Computed values

| Compound | Space group | Case | Theory | Remark | Result |
|---|---|---|---|---|---|
| amorphous Al2O3 with 7.2 OH/nm² | - | reaction C6H4N3* + H* → benzotriazole at a full inhibitor layer of benzotriazole (bound by benzotriazole + OH* → C6H4N3* + H2O; 3.6 per nm²), 1.11 nm² cell | transition-state theory on optB88-vdW//r²SCAN+rVV10 | r2SCAN+rVV10 missed its lab check on layers' densities and losses; one patch of a glass that a learned potential made; other bonds change too; the loss may only thin the layer; the slab has a lower form | log₁₀ of the net reaction rate per surface site (s⁻¹) at 150 °C, side reactions ignored -1.9; log₁₀ of the net reaction rate per surface site (s⁻¹) at 250 °C, side reactions ignored 1.8; log₁₀ of the net reaction rate per surface site (s⁻¹) at 350 °C, side reactions ignored 4.4; log₁₀ of the net reaction rate per surface site (s⁻¹) at 450 °C, side reactions ignored 6.2 |
| monoclinic HfO2 | - | titanium interstitial, net spin 1 μB at charge +3 and 0 μB at charge +2 | DD-r²SCAN | the spin is unsure; a lower electronic state was found; the host also self-traps holes; such values missed their lab check | vertical optical emission energy, defect to valence band, charge +2 before capture 2.75 eV; vertical photoionisation energy for hole release from charge state +3 4.73 eV |
| surface decomposition of MoF3* to MoF2* + F* on the Si termination of Mo5Si3(110) | - | - | optB88-vdW//rev-vdW-DF2 | this method puts whole depositions too far uphill | energy of reaction with all species adsorbed separately -0.32 eV |
| SiOC(CF3)(CHC(CF3)(O)) on Ru(0001) | - | - | rev-vdW-DF2 | - | sum of net atomic Bader charges over the adsorbate -0.51 e; adsorbate-induced work function change, one adsorbate per 1.59 nm² 0.18 eV; harmonic ν_max of the adsorbate 3044 cm⁻¹ |
| aqueous-phase oxidation of GeH2(OH)-SGeH3 (a model cluster for GeS2) with H2O2 at the Ge-S bond | - | 3 further explicit waters, etchant at 1 mol/L, multistep oxidation | ωB97M-V/C-PCM//B3LYP-D4 | this method missed its lab check; probably too high, as this functional overestimates saddles with a long O-O bond | Gibbs energy of the first transition state relative to the separated reactants (S-O forms, O-O breaks and 2 H transfers, 25 °C) 164.4 kJ/mol |
| the first transition state in the aqueous cleavage of the Si-O bond of Si(OH)2-O in the ring Si(OH)2O(Si(OH)2O)2 (a cluster model of strained SiO2) by water (helped by H3PO4) | - | 3 further explicit waters, etchant at 1 mol/L, associative path; at this point: Si-O forms | ωB97M-V/SMD//B3LYP-D4 | - | WBI of the Si–O bond to the leaving group 0.64; IAO charge on the central Si atom 1.91 e; IAO charge on the leaving O -1.03 e; Wiberg index for the partially formed Si-O bond 0.21 |
| gaseous SF5Cl | - | name: chloropentafluorosulfur | r²SCAN-D4//ωB97X-D3(BJ) | not checked against measurements | vertical ionization potential 12.37 eV; electron affinity at the fixed neutral geometry 0.85 eV; vertical electron detachment energy of the anion 4.22 eV |
| adsorbed AlH3I on Al-terminated θ-CuAl2(001) | - | - | r²SCAN+rVV10//rev-vdW-DF2 | the same calculation in rev-vdW-DF2 missed its lab check | formation energy, ΔE_form, using solid Al, HI gas and H2 gas as references -2.67 eV |
| bcc W(100) surface with randomly deposited O at a coverage of 3.7 atoms/nm² after annealing | - | mean of 2 samples, 161 Å² surface cell | LAK + Boltzmann transport | the same calculation in r2SCAN missed its lab check; the bare face reconstructs in this cell | diffuse scattering fraction 1 - p (0 for specular scattering) 0.800; slope of film resistivity versus inverse thickness per surface, thick-film limit 18.34 μΩ cm nm |
| fluorinated wurtzite ZnO(10-10) with 11.9 F/nm² | - | ligand transfer F* + Zn(CH3)2 → CH3* + ZnF(CH3), which hands CH3 to a top Zn atom (originally bonded to 4 F and 1 O), 1.34 nm² cell | RPBE//r²SCAN+rVV10 | r2SCAN+rVV10 missed its lab check on barriers; other bonds change too; the surface is metastable, as it has a lower form | activation energy barrier, intermediate as reference 0.44 eV; energy of the transition state relative to the isolated reactants 0.88 eV; activation energy of the reverse reaction, measured from an intermediate 0.51 eV; overall energy barrier, desorption included (largest energy rise from any state to any later state) 0.88 eV |
| Ta(110) (clean surface) | - | surface Ta atom (bonded to H and 10 Ta; level with the adsorbate-free surface's top heavy atom; one of 2 alike) beside reacted H2O (split into OH (on Ta) and H (on Ta)), coverage 0.81 per nm² | RPBE ΔSCF on r²SCAN+rVV10 geometries | other products may be lower | Ta 4f7/2 core-level binding energy relative to E_F (calibrated against one experimental peak) 22.00 eV; Ta 4f7/2 binding energy shift relative to the substrate peak 0.43 eV |
| bare Cu(111) slab | - | (cyclopentadienyl)tris(dimethylamido)hafnium adsorbed on a full inhibitor layer of aniline (bound by aniline → C6H6N* + ½ H2; 5.4 per nm²), 1.48 nm² cell | r²SCAN+rVV10 | - | closest H···H contact between the adsorbed molecule and the inhibitor layer 2.17 Å; z(Hf, precursor) − z(top heavy atom, undisturbed layer) 4.2 Å; net Bader charge of the adsorbed molecule 0.00 e |
| neutral Ca atom interacting with a neutral Sr atom in vacuum | - | lowest electronic state found, relative to the separate atoms | scalar-relativistic CCSD(T) | not checked against measurements | two-body interaction energy at 2.6 Å separation 2.752 eV; two-body interaction energy at 2.8 Å separation 2.279 eV; two-body interaction energy at 3 Å separation 1.427 eV; two-body interaction energy at 3.25 Å separation 0.751 eV; two-body interaction energy at 3.5 Å separation 0.341 eV; two-body interaction energy at 3.75 Å separation 0.110 eV |
| α-cristobalite SiO2(101) with single silanols (one OH per surface Si) at 4.9 per nm² | - | reaction O-SiMe3* + Si2Cl6 → O-Si(SiCl3)Cl2* + SiMe3Cl (inhibitor's displacement; following O-H* + SiMe3(NMe2) → O-SiMe3* + HNMe2; the grafted Si is bonded to one O of the surface; SiCl3 = trichlorosilyl), 1.63 nm² cell | r²SCAN+rVV10 | - | Bader partial charge of the reacting oxygen atom at the transition state -1.65 e; Bader partial charge of the reacting chlorine atom at the transition state -0.73 e |
| gas-phase dissociative electron attachment e⁻ + IrMeF2 → IrF2 + CH3⁻ | - | - | r²SCAN-D4//ωB97X-D3(BJ) | not checked against measurements | 0 K thermochemical threshold energy 2.92 eV |
| Bi/1H-WS2 free-standing monolayer with one S2 double vacancy, both S atoms of a column removed (one Bi atom) | - | where it lands | r²SCAN+rVV10 | - | Bader charge of Bi 0.28 e; Bi magnetic moment (Hirshfeld) 0.32 μ_B; total magnetic moment 1 μ_B; shortest Bi-W distance 2.88 Å |
| Si4O5N2 glass | - | reaction Si-O + NH3 → Si-NH2 + H-O of one molecule with one Si-O bond, at one 1.67 Å bond picked for a low transition state and for a low product, with the attacked Si bonded to 3 O and 1 N, and the leaving O to 2 Si at an angle of 91° to the bond | r²SCAN on r²SCAN+rVV10 geometries | not checked against measurements; a learned potential made the glass; other bonds change too; the molecule is no longer intact at the start | energy of the molecular precursor state relative to the gas-phase molecule plus the empty glass -0.32 eV |
| aluminum- and silicon-doped Pca2_1 ZrO2 with the two dopants on 12.5% and 6.25% of the cation sites respectively and 3.12% of the O sites vacant for charge compensation | - | stress-free, one quasi-random Zr26Al4Si2O62 cell, uniform polarization reversal through the tetragonal structure | HSE06 on r²SCAN+rVV10 geometries | not checked against measurements; the polar phase is strongly distorted; the tetragonal structure is distorted; the reversed state isn't stable | kinetic barrier to reach the tetragonal polymorph 3.1 meV per formula unit |
| gas-phase EI fragmentation pathway ScOBr + e⁻ → ScO + Br⁺ + 2e⁻ | - | - | ωB97M-V//ωB97X-D3(BJ) | not checked against measurements | 0 K thermochemical threshold energy 15.87 eV |
| bare TiN (100) substrate | - | C atom (bonded to 3 C and Ru; one of 2 alike) of intact adsorbed tricarbonyl(2,3-dimethylbutadiene)ruthenium, coverage 0.86 per nm² | r²SCAN ΔSCF on r²SCAN+rVV10 geometries | its lab check passed, but had no case like this; a charge-transfer final state, so the main line may lie higher | C 1s core-level binding energy relative to E_F (calibrated against one experimental peak) 285.46 eV |
| first transition state in the aqueous cleavage of the Ti-N bond of Ti(OH)3-NHTi(OH)3 (a cluster model of the oxidised surface of a nitride of Ti) by HBr | - | 3 further explicit waters, etchant at 1 mol/L, its parts already together, a path on which the metal first binds the new group; at this point: Ti-Br forms | B3LYP-D4/C-PCM | the vibrations don't confirm a saddle | d(Ti–N) for the bond to the leaving group 2.023 Å; magnitude of the imaginary vibrational frequency 27 cm⁻¹; length of the forming Ti–Br bond 3.685 Å; forming bond–leaving group bond angle 82 ° |
| beta-Ga2O3 | C2/m | W on Ga's site, in its lowest form at each charge | HSE06 | not checked against measurements | double donor level (2+/+) above E_v 2.99 eV; dε(+2/+1)/dP, referenced to the VBM 3 meV/GPa; pressure coefficient of E_C − ε(+2/+1) 43 meV/GPa |
| NaGe6As6 | C2/m | r2SCAN structure, axes b < c < a | HSE06 | - | resistivity-mean free path product ρλ in the constant-λ approximation (from the orientationally averaged conductivity) 36.7 ×10⁻¹⁶ Ω m² |
| Si dangling bond (backed by three O) with added S near the interface of SiO2 on Si(001) | - | 3.1 Å into the amorphous SiO2 from interface 1 | HSE06 | one site in one model; shallow levels aren't counted; a lower structure may be missing | most stable defect charge state with the Fermi energy at the top of the silicon valence band 0.00 e; q(E_F = E_C), Si -1 e |
| Si-terminated fluorite NiSi2(111) / about 10 Å of melt-quenched TiN / Si-terminated fluorite NiSi2(111) junction | - | mean of 3 small samples, listed from the bottom up, close-packed rows parallel, the two leads twinned | r2SCAN | this method missed its lab check; a learned potential made the glass | rigid W_sep at the weakest rigid cut 2.43 J/m²; work of separation with relaxation, at the weakest rigid cut 2.13 J/m² |
| an N vacancy near the interface of pseudomorphic Al0.25Ga0.75N on GaN(0001) | - | 1.6 Å into the GaN from interface 1, the Ga face, (0001), of GaN against Al0.25Ga0.75N, at a site bonded to 4 Ga | HSE06 | one site in one model; this method missed its lab check | isotropic Ga-69 hyperfine coupling constant of the atom with the largest spin density, charge state 0 839.8 MHz |
| Ni(CO)4* → Ni(CO)3* + CO* on Ni/Si-terminated NiSi(111) with 2.6 Si/nm² preadsorbed | - | 1.16 nm² cell | harmonic transition-state theory on r²SCAN+rVV10//rev-vdW-DF2 | the same calculation in rev-vdW-DF2 missed its lab check on clean surfaces' barriers; only an estimate, as no saddle converged; may be too fast, as any rise to the separated fragments isn't counted | log10 of the forward rate coefficient in s⁻¹ at 200 °C 5.1; log10 of the forward rate coefficient in s⁻¹ at 300 °C 6.2; log10 of the forward rate coefficient in s⁻¹ at 400 °C 7.1; log10 of the probability of reaction per surface impingement from the gas at 300 °C -6.2 |
| bare silicon (001) wafer surface, 2×1 reconstructed | - | reaction H2O(g) → OH* + H* (dissociative adsorption) at neighbouring atoms of two dimers in one row (bare Si and bare Si), 2.36 nm² cell | r²SCAN+rVV10 | not checked against measurements; the path was followed in a higher electronic state | reaction energy relative to the separated reactants -2.62 eV |
| BNi2 | No. 140 | - | PBEsol | not checked against measurements | specific Sharvin conductance, (001) plane 1.10 ×10¹⁵ S/m²; specific Sharvin conductance, (100) plane 0.821 ×10¹⁵ S/m²; specific Sharvin conductance, (110) plane 0.886 ×10¹⁵ S/m²; specific Sharvin conductance, (101) plane 1.05 ×10¹⁵ S/m²; specific Sharvin conductance, (111) plane 1.02 ×10¹⁵ S/m²; mean ballistic G/A, averaged over all planes 0.973 ×10¹⁵ S/m² |
| In-site Bi in free-standing InSe single layer | - | - | HSE06 | such sites, shapes and spins missed their lab check | total spin magnetisation (q = 0) 0.0 μ_B; Bi–Se bond length to the nearest neighbor (q = 0) 2.82 Å; Bader partial charge on the Bi atom, cell charge 0 0.79 e; total spin magnetisation (q = -1) 1 μ_B; Bi–Se bond length to the nearest neighbor (q = -1) 2.87 Å; Bader partial charge on the Bi atom, cell charge -1 0.51 e |
| MgO | - | mercury at the magnesium position, in its lowest form at each charge | r2SCAN | one charge would lose its carrier to a band; not checked against measurements | double donor level (2+/+) above E_v -0.04 eV; dε(+2/+1)/dP, referenced to the VBM -4 meV/GPa; pressure coefficient of E_C − ε(+2/+1) 66 meV/GPa |
| In2O3 in the amorphous phase | - | O atom (bonded to 3 In at 2.10 to 2.13 Å), defect-free, quenched sample 1 | r2SCAN | such values missed their lab check; a learned potential made the glass | nuclear quadrupole coupling constant C_Q of ¹⁷O 4.28 MHz; quadrupolar asymmetry parameter η_Q 0.74 |